DFT results

| crystal | space group | system | functional | surface energy γ [J m⁻²] |
|---|---|---|---|---|
| TiNiCu2 (012) | Pmmn | non-spin-polarized | r2SCAN | 2.1 |
| Hf3ZrO6 | Cmm2 | (021) surface | r2SCAN | 1.6 |